Calculations on Co3PdGeSi3 [Pm] with PET-OMat-S (machine-learned potential) yield a lowest optical phonon frequency at Γ (imaginary shown as negative) of 127.1 cm-1.

Calculations on rhombohedral AlGaAsSb [R3m, no. 160] ((0001)-plane biaxial strain: +0.8%) with PBE yield a lowest optical phonon frequency at Γ (imaginary shown as negative) of 56.12 cm-1.